Compound	Symmetry	Case	Theory	Remark	Result	lab value
SnGeSi₄As₈	Pm	-	r2SCAN+D3(BJ)	-	DOS within ~0.4 eV of E_F 0.243 states/eV per atom	-
Pt₂CdSe₃	P3̄m1	-	PBEsol	-	DOS within ~0.4 eV of E_F 0.162 states/eV per atom	-
Ti₂Hf₃Nb₂C₇	Imm2	+1.5% biaxial strain in the (001) plane	r2SCAN	-	DOS within ~0.4 eV of E_F 0.231 states/eV per atom; strain energy 9.242 meV/atom; direction-averaged in-plane stress σ_ip (positive for tension) 8.632 GPa	-
WHf₂ZrS₅Se₃	Pm	-	r2SCAN	-	DOS within ~0.4 eV of E_F 0.294 states/eV per atom	-
AuNiSe₂	Amm2	-	RPBE	-	DOS within ~0.4 eV of E_F 0.734 states/eV per atom	-
Pb₆O	P3̄1c	-3% biaxial strain in the (0001) plane	PBEsol	-	DOS within ~0.4 eV of E_F 0.427 states/eV per atom; direction-averaged in-plane stress σ_ip (positive for tension) -2.047 GPa	-
As	Cmce	at 2 GPa	PBE+D3(BJ)	-	DOS within ~0.4 eV of E_F 0.145 states/eV per atom; max. Γ phonon freq. (computed cell) 250.9 cm^-1	-
MoB₂	P6₃/mmc	-	PBEsol	-	DOS within ~0.4 eV of E_F 0.280 states/eV per atom; isotropic shear modulus μ (Hill approximation) 232.6 GPa; Young's modulus (Voigt–Reuss–Hill average) 560.3 GPa; elastic stiffness constant C11 594.5 GPa; elastic stiffness constant C12 144.8 GPa; elastic stiffness constant C13 167.7 GPa	MoB2 (phase not stated): Young's modulus 569 GPa
Ba4BiSb	Cmcm	-	PBE	-	DOS within ~0.4 eV of E_F 0.615 states/eV per atom; energy relative to the ordered I4mm structure 0.630 meV/atom	-
HfWVC₃	P3̄m1	at 5 GPa	SCAN	-	DOS within ~0.4 eV of E_F 0.397 states/eV per atom	-
HfTiN₂	P3m1	-1% uniaxial strain along [1-100]	PBEsol	-	DOS within ~0.4 eV of E_F 0.345 states/eV per atom; strain energy 1.453 meV/atom; σ (uniaxial, tension positive) -4.253 GPa	-
Ta₇Fe₆	R3̄m	spins ferromagnetic	PBE	-	DOS within ~0.4 eV of E_F 1.047 states/eV per atom; spin polarization P close to the Fermi level -9.68 %; maximum local spin moment 1.369 Bohr magnetons	-
In2CuSn3	P63/mmc	-	PBEsol	doubtful	DOS within ~0.4 eV of E_F 0.492 states/eV per atom	-
Ti2GeSi3	C222	+1.5% uniaxial strain along [001]	PBE	doubtful: the average over energy may be far from the value at the Fermi level itself, and can even change the other way	DOS within ~0.4 eV of E_F 0.382 states/eV per atom	-
LaAl3C3	P63/mmc	-	PBEsol	-	DOS within ~0.4 eV of E_F 0.181 states/eV per atom; isotropic shear modulus μ (Hill approximation) 118.6 GPa; Young's modulus (Voigt–Reuss–Hill average) 281.0 GPa; elastic stiffness constant C11 292.6 GPa; elastic stiffness constant C12 74.38 GPa; elastic stiffness constant C13 70.76 GPa	-
SiNb₂N₃	P3̄m1	-1.2% biaxial strain in the (0001) plane	LAK	-	DOS within ~0.4 eV of E_F 0.297 states/eV per atom	-
TiTa7Al2C6	P3m1	-1.5% biaxial strain in the (0001) plane	r2SCAN	-	DOS within ~0.4 eV of E_F 0.244 states/eV per atom; strain energy 9.483 meV/atom; direction-averaged in-plane stress σ_ip (positive for tension) -8.041 GPa	-
LiAlFe₄Se₈	F4̄3m	on the lattice of LiAlCo4Se8	PBEsol	-	DOS within ~0.4 eV of E_F 0.792 states/eV per atom; spin polarization P close to the Fermi level -62.17 %; maximum local spin moment 0.940 Bohr magnetons	-
NbSiC₂	P3m1	+1% biaxial strain in the (0001) plane	PBE	doubtful: the average over energy may be far from the value at the Fermi level itself, and can even change the other way	DOS within ~0.4 eV of E_F 0.318 states/eV per atom	-
HfTi₃Si₈	C222	-1% biaxial strain in the (001) plane	LDA	-	DOS within ~0.4 eV of E_F 0.329 states/eV per atom	-
Pt₂NiCu₉	P4/mmm	+3.6% shear strain between [001] and [100]	WC	doubtful	DOS within ~0.4 eV of E_F 0.475 states/eV per atom	-
NbMoV₂O₈	Pmmm	-	vdW-DF-cx	-	DOS within ~0.4 eV of E_F 0.539 states/eV per atom; spin polarization P close to the Fermi level 54.97 %; maximum local spin moment 1.531 Bohr magnetons	-
HfZr3Se8	C2/m	-	PBE	-	DOS within ~0.4 eV of E_F 0.343 states/eV per atom	-
Mn2FePtNi12	Pmmm	+2% biaxial strain in the (010) plane	PBEsol	-	DOS within ~0.4 eV of E_F 1.135 states/eV per atom; spin polarization P close to the Fermi level -28.92 %; maximum local spin moment 3.289 Bohr magnetons; strain energy 6.132 meV/atom; direction-averaged in-plane stress σ_ip (positive for tension) 4.279 GPa	-